DFT results

TiS [P6̄m2, no. 187] was studied in GFN1-xTB (tight binding), where its softest optical mode frequency at q = 0 (negative if unstable) equals 242.8 cm^-1.
Within DFT-PBEsol, RhAl₃ [Pm3̄m, no. 221] (uniaxially strained by -1% along [111]) is found to have a softest optical mode frequency at q = 0 (negative if unstable) of 135.0 cm^-1.